Computed values

compound & symmetry & case & theory & remark & result \\
\hline
orthorhombic TaNiAs & Pnma & - & r²SCAN & - & N(E$_{F}$) including spin-orbit coupling 0.10 per eV per atom \\
tetragonal InPS$_{4}$ & I$\bar{4}$ & n-type carriers & r2SCAN + spin-orbit coupling & - & thermopower S with 1e+18 carriers/cm³ at 900 K -739 μV/K; thermopower S with 1e+19 carriers/cm³ at 900 K -541 μV/K; thermopower S with 1e+20 carriers/cm³ at 900 K -346 μV/K; thermopower S with 1e+21 carriers/cm³ at 900 K -167 μV/K \\
monoclinic Cu$_{2}$TiS$_{3}$ & C2/m & p-type conduction & r2SCAN + spin-orbit coupling & The undoped crystal's own electrons and holes change the coefficient by 10 μV/K or more up to 10¹⁹ per cm³ at 600 K and up to 10²⁰ at 900 K, and the second set's often at heavier doping and lower temperature too. Those values hang on the gap, and on giving electrons and holes the same relaxation time. r2SCAN usually makes a gap too narrow. HSE06 gives these bands a gap of 1.03 eV & thermopower S with 1e+18 carriers/cm³ at 600 K 68 μV/K; thermopower S with 1e+19 carriers/cm³ at 600 K 319 μV/K; thermopower S with 1e+20 carriers/cm³ at 600 K 312 μV/K; thermopower S with 1e+21 carriers/cm³ at 600 K 144 μV/K \\
triclinic MoTe$_{4}$Br & P$\bar{1}$ & - & r2SCAN+rVV10 and r2SCAN & - & ν of the strongest IR band 72 cm-1; integrated intensity of the strongest infrared absorption band 269 km/mol; summed IR intensity ΣI_IR 615 km/mol; highest polar longitudinal optical phonon frequency 277 cm-1 \\